compound & case & theory & remark & result \\
\hline
amorphous SiO2 with 4.1 OH per nm², carrying the product of O-H* + Mo(PhEt)2 → O-Mo(PhEt)(PhEt·H)* & reaction Mo(PhEt)(PhEt·H)* + H2 → Mo(PhEt·H)(H2)* + PhEt (with the co-reactant's H-H bond parted), 1.45 nm² supercell & HSE06-D3(BJ)//r²SCAN+rVV10 & not checked against measurements; a lower path may exist; one patch of a glass that a learned potential made; the precursor's own reaction is doubtful; the slab has a lower form & reaction barrier from the adsorbed state 1.10 eV; ETS relative to the separated reactants 1.00 eV \\
(111) face of silicon capped with hydrogen atoms & reaction Si3H8(g) + H* → SiH3* + Si2H6(g) (exchange with a surface group; the molecule's Si atom gives one of its own H atoms to the leaving group, and takes the surface's) at a surface Si atom, 1.15 nm² surface cell & rev-vdW-DF2//r²SCAN+rVV10 & not checked against measurements; a higher saddle may lie on the way & energy barrier measured from the adsorbed state 1.69 eV; ETS relative to separated reactants 1.36 eV; ΔE‡_rev (adsorbed products) 1.89 eV; overall reaction barrier, maximum energy rise from any state to a subsequent state, including product desorption 1.69 eV \\